Computed values

LAK predicts that BiTaO$_4$ (bismuth tantalate) (I4$_1$/amd) (remark: doubtful: it includes the strain energy of another functional's geometry) has a heat of formation of -2.37 eV atom⁻¹.
DFT (r2SCAN) gives LaIrAl$_3$ (I4mm) a heat of formation of -0.75 eV atom⁻¹.
DFT (r2SCAN) predicts that Zr2GaAl3 (R-3m) has a heat of formation of -0.62 eV atom⁻¹.
DFT (r2SCAN) gives CuInTe2 (I-42d) a heat of formation of -0.37 eV atom⁻¹. Experimentally, it has a formation enthalpy of -107.1 kJ/mol.
DFT (LDA) predicts that HfZrBr8 (P2) (remark: doubtful: it includes the strain energy of another functional's geometry) has a heat of formation of -1.72 eV atom⁻¹.
DFT-PBEsol predicts that LaIrZn (P$\bar{6}$m2) has a heat of formation of -0.48 eV atom⁻¹.
DFT (r2SCAN) gives Ta2WTi2 (I4mm) a heat of formation of 0.08 eV atom⁻¹.
BLYP gives AlGeO$_3$ (P$\bar{3}$1m) (remark: doubtful: it includes the strain energy of another functional's geometry) a heat of formation of -2.24 eV atom⁻¹.
PET-OMat-S (machine-learned potential) gives HfTiSn2C4 (P3m1) a heat of formation of 0.31 eV atom⁻¹.
DFT-PBEsol gives MgAlIn$_2$ (I$\bar{4}$m2) a heat of formation of 0.02 eV atom⁻¹.
DFT-PBEsol gives CsRbNaAlH$_6$ (F$\bar{4}$3m) a heat of formation of -0.28 eV atom⁻¹.
DFT (LDA) predicts that NaLiGa2Te4 (I-4) has a heat of formation of -0.54 eV atom⁻¹.
SCAN+rVV10 predicts that ZnCd4SSe4 (Imm2) has a heat of formation of -0.70 eV atom⁻¹.
DFT (LDA) predicts that Be$_4$MgSe$_4$Te (Imm2) (remark: doubtful: it includes the strain energy of another functional's geometry) has a heat of formation of -0.74 eV atom⁻¹.
DFT (r2SCAN) gives NaPt$_2$S$_3$ (R$\bar{3}$m) a heat of formation of -0.75 eV atom⁻¹.
MACE-MPA-0 (machine-learned potential) gives Al2TaNbO8 (Imm2) a heat of formation of -2.98 eV atom⁻¹.
r2SCAN+D3(BJ)-ATM gives BeCd$_2$Se$_3$ (P3m1) a heat of formation of -0.70 eV atom⁻¹.
DFT (LDA) gives Sr$_2$CaZn$_3$ (P4/mmm) (remark: doubtful: it includes the strain energy of another functional's geometry) a heat of formation of -0.15 eV atom⁻¹.
DFT (r2SCAN) predicts that Au$_6$As$_3$Te$_2$Se (Cm) has a heat of formation of 0.05 eV atom⁻¹.
DFT-PBEsol predicts that cotunnite-type CaCl2 (Pnma) has a heat of formation of -2.44 eV atom⁻¹. Experiment gives CaCl2 (hydrophilite, Pnnm) a formation enthalpy of -795 kJ/mol (298 K).
DFT-PBEsol predicts that Pt$_2$CuIn (P4/mmm) has a heat of formation of -0.37 eV atom⁻¹.
hybrid DFT (HSE06) predicts that Ti$_3$WN$_2$ (Imm2) (remark: doubtful: it includes the strain energy of another functional's geometry) has a heat of formation of -1.07 eV atom⁻¹.
SevenNet-l3i5+D3(BJ) (machine-learned potential) predicts that RbScZnBrCl$_5$ (P1) has a heat of formation of -1.86 eV atom⁻¹.
DFT (LDA) gives BaAuGe (P6$_3$/mmc) a heat of formation of -0.68 eV atom⁻¹.